Computed values

* Zn2TiMoN4 in I4/mmm: r2SCAN (remark: the magnetic order is undecided) net magnetization 0.09 Bohr magnetons per atom